formula; symmetry; method; result
trigonal NaRaCuF₆; P312; r2SCAN meta-GGA; formation energy -2.81 eV per atom
triclinic MnGeO; P1; r2SCAN meta-GGA; "log moment slope with log volume 0.35; hydrostatic bulk modulus 59.1 GPa"
trigonal K₃MgNi₂F₉; P-3m1; HSE06 hybrid DFT; sizes of the largest moments within atomic spheres (Ni) 1.76 μB
monoclinic HgCdPCl₂; C2/m; HSE06 hybrid DFT; calculated band gap 2.92 eV
tetragonal ScGa₆; P4/nbm; r2SCAN meta-GGA; volume 18.0 Å³ per atom
Mn4Co3; R-3; r2SCAN meta-GGA; "log moment slope with log volume 0.48; hydrostatic bulk modulus 169 GPa"
hexagonal La₃FeInS₇; P6₃; r2SCAN meta-GGA; "mean Bader basin volume (La) 20.9 Å³; mean Bader basin volume (Fe) 11.2 Å³; mean Bader basin volume (In) 17.3 Å³; mean Bader basin volume (S) 27.6 Å³"
hexagonal LiMg₂OsH₇; P6₃/mmc; r2SCAN + spin-orbit coupling; r2SCAN gap with the coupling 3.61 eV
tetragonal RhPt₂Zn₅; I4/mmm; r2SCAN meta-GGA; "width of hyperbolic range 0.00 eV; mean interband ε2 from 800 to 2500 nm 33"
HfCuGaGe; P4/nmm; r2SCAN meta-GGA; "nearest neighbours (Cu–Ge) 2.53 Å; nearest neighbours (Ga–Ga) 2.69 Å; nearest neighbours (Hf–Ge) 2.74 Å"
triclinic C₁₄H₁₃N₃O₂; P-1; r2SCAN+rVV10; "electrons per atom (filled shells, N 2p) 3.7; band centre from the valence band top (filled shells, N 2p) -3.40 eV"
rhombohedral Ca₃Ag₈Sn; R3m; r2SCAN meta-GGA; "width of hyperbolic range 0.00 eV; mean interband ε2 from 800 to 2500 nm 57"
helvite (Be₃Mn₄Si₃O₁₂S); -; r2SCAN+U; "elastic constant (C11) 171 GPa; elastic constant (C12) 95.5 GPa; elastic constant (C44) 55.0 GPa"
orthorhombic Mg₅WRh₆; Immm; r2SCAN meta-GGA; volume 14.8 Å³ per atom
tetragonal LaRhPdSbAs; P4/nmm; r2SCAN meta-GGA; "colour CIELAB (L*) 70; colour CIELAB (a*) -2; colour CIELAB (b*) 3; colour CIELAB (C*) 4"
tetragonal Sc₅PtCu₄; P4/mmm; r2SCAN meta-GGA; "unscreened plasma energy of free electrons 5.06 eV; least unscreened plasma energy over polarisations 4.02 eV; lowest plasmon 12.87 eV; plasmonic quality −ε1/ε2 at 633 nm 0.60; sunlight absorbed by an opaque piece 39 %; daylight through a 10 nm film 55 %"
tetragonal CrRh₂Ir; P4/mmm; r2SCAN meta-GGA; "states at the Fermi level per eV per atom of its element (Cr 3d) 0.89; states at the Fermi level per eV per atom of its element (Rh 4d) 0.77; states at the Fermi level per eV per atom of its element (Ir 5d) 0.81"
Gd3WB7; Cmcm; r2SCAN meta-GGA; states at Fermi level with spin-orbit coupling 0.18 per eV per atom
tetragonal RbYTe₄; P4/nbm; r2SCAN+rVV10; distance to the next valence band 0.73 eV
tetragonal Cs₂BaCu₂F₇; I4/mmm; r2SCAN meta-GGA; hole mass (in the ab plane) 9.1 m_e
tetragonal Zr₂Ni₃RhSi₄; P-4m2; r2SCAN meta-GGA; bulk modulus 191 GPa
hexagonal Gd₃ZnAlS₇; P6₃; r2SCAN meta-GGA; magnetic moment 0.00 μB per atom
hexagonal BaNi₂Ga₉; P6/mmm; r2SCAN meta-GGA; "mean Bader basin volume (Ba) 27.0 Å³; mean Bader basin volume (Ni) 13.7 Å³; mean Bader basin volume (Ga) 17.9 Å³"
Sc4MgZnGa2; R-3m; r2SCAN meta-GGA; "absorption of a small sphere in water (400 to 700 nm) 15 μm²/μm³; absorption of a small sphere in water (700 to 1350 nm) 3.7 μm²/μm³"